Calculated properties

The reaction Ga* + 3 F* + 3 HNMe2(g) → Ga(NMe2)3(g) + 3 HF(g) at the added Ga atom (originally bonded to 6 F) on GaF3(01-12) carrying one additional GaF3 formula unit (in-plane supercell area: 2.01 nm2) was studied in ωB97M-V//r2SCAN+rVV10 (remark: r2SCAN+rVV10 missed its lab check on which materials etch), where its overall reaction energy per atom removed equals 4.22 eV. Within ωB97M-V//r2SCAN+rVV10, the reaction Hf* + 4 F* + 3 CF3COOH(g) → Hf vacancy + HfF(CF3COO)3(g) + 3 HF(g) at a top Hf atom (originally bonded to 6 F; already out on the surface, 6.3 Å from its lattice site) on F-covered monoclinic HfO2(-111), 18.3 F atoms/nm² (surface: rebuilt, cell area: 1.31 nm²) (remark: r2SCAN+rVV10 missed its lab check on which materials etch; the surface has many rebuilt forms, and lower ones may exist; the surface is metastable, as it has a lower form) is found to have an overall reaction energy per atom removed of 2.97 eV. The reaction Al* + 3 F* + HBr(g) → Al vacancy + AlF2Br(g) + HF(g) at a top Al atom (originally bonded to 5 F) on (11-20) face of alpha-AlF3 (in-plane supercell area: 1.39 nm2) was studied in ωB97M-V//r2SCAN+rVV10 (remark: r2SCAN+rVV10 missed its lab check on which materials etch), where its overall reaction energy per atom removed equals 4.27 eV.